Calculated properties

- Ru(0001), with a quarter layer of O in hcp hollows (2×2), surface Ru atom (bonded to 9 Ru, and to S of the adsorbate; 0.9 Å below the adsorbate-free surface's top heavy atom) beside reacted SF4 (split into F3S (on Ru) and F (on Ru)), coverage 0.99 per nm²: PBEsol ΔSCF on r2SCAN+rVV10 geometries (remark: its lab check passed, but had no case like this; other products may be lower) Fermi-referenced Ru 3d5/2 XPS binding energy calibrated to a single measured peak 279.91 eV, Ru 3d5/2 core-level shift with respect to the substrate line -0.08 eV